Calculated properties

HISS+SOC run on monoclinic NbGaO4 in P2/c, (010) surface plane, 5.6 Å thick film (remark: doubtful: the cells may differ in a second way, such as a distortion that only some of them made, so their differences needn't come from the stated change) finished: ionization energy = 9.3 eV
HSE06 hybrid DFT run on trigonal Zn2MgP2 in P-3m1, (11-20) surface plane, 3.9 Å thick film finished: ionization energy = 5.4 eV
r2SCAN meta-GGA run on orthorhombic Nb12TaSb3 in Pmmm finished: density of states within about 0.4 eV of the Fermi energy = 0.714 states/eV per atom
HSE06 hybrid DFT run on orthorhombic GaZn3Au4Ca2 in C222, Ag_{Au} center (site 3 of 3), 1 of 12 replaced (remark: doubtful: the cells may differ in a second way, such as a distortion that only some of them made, so their differences needn't come from the stated change) finished: density of states within about 0.4 eV of the Fermi energy = 0.337 states/eV per atom
SevenNet-l3i5 (machine-learned potential) run on triclinic SnIn5Sb3Te in P1, neutral Sb_{In} center (site 4 of 5), 30-atom supercell, elemental reference states finished: ΔEf = 1.0 eV
PET-OMat-S (machine-learned potential) run on monoclinic Sn2Ge8S2Te7Se in Pm finished: Debye temperature from elastic wave velocities = 192.4 K
vdW-DF-cx run on monoclinic CuAu3Pd2 in C2/m, Cd_{Pd} center (site 1 of 3), 1 of 12 replaced finished: density of states within about 0.4 eV of the Fermi energy = 0.408 states/eV per atom
DFT-LDA run on Au2Sn in I4/mmm, (101) surface, 10.2 Å film finished: density of states within about 0.2 eV of the Fermi energy = 0.360 states/eV per atom
HSE06 hybrid DFT run on hexagonal Sn3Pd2Y3 in P-62m, (10-10) surface plane, 13.1 Å thick film (remark: doubtful) finished: density of states within about 0.2 eV of the Fermi energy = 0.520 states/eV per atom
HSE06 hybrid DFT run on Ba3Se2Po in P-3m1, (10-10) surface, 16.4 Å film finished: average nearest-neighbor distance = 3.199 Å, film thickness measured between the outermost atomic centers = 14.69 Å, shortest interatomic distance = 3.031 Å
PET-MAD-S 1.6 (machine-learned potential) run on monoclinic Ge7Si4C in Cm, neutral V_{Ge} center (site 2 of 7), 36-atom supercell, elemental reference states finished: ΔEf = 2.2 eV
r2SCAN meta-GGA run on hexagonal Ni2Ir3La in P6/mmm, Co_{Ni} center, 1 of 12 replaced finished: a = 5.286 Å, cell parameter along the c axis = 4.025 Å, average nearest-neighbor distance at the 6-coordinate dopant site = 2.521 Å, volumetric strain based on volume per atom = 0.190 %
HISS run on orthorhombic SnSrO3 in Cmcm, (110) surface plane, 9.2 Å thick film (remark: doubtful: it includes the strain energy of another functional's geometry) finished: specific surface energy = 1.2 J/m²
HSE06 hybrid DFT run on monoclinic Ga4CdO7 in C2/c, neutral V_{Ga} center (site 2 of 2), 24-atom supercell finished: calculated width of the largest electronic gap close to EF = 2.479 eV, calculated occupied-unoccupied gap = 2.479 eV, total magnetic moment per cell = 3 μ_B, maximum local spin moment = 0.820 μ_B
r2SCAN meta-GGA run on orthorhombic NiCo2Ru3WTi in I212121 finished: theoretical density = 11.57 g/cm³, average nearest-neighbor distance = 2.566 Å, a = 5.250 Å, cell length b = 5.251 Å, cell parameter along the c axis = 14.81 Å, avg. distance from Co to its 12 NNs = 2.604 Å
PET-OMAD-S (machine-learned potential) run on tetragonal AlCsTe2 in I4/mcm, (100) surface plane, 4.5 Å thick film finished: specific surface energy = 0.2 J/m²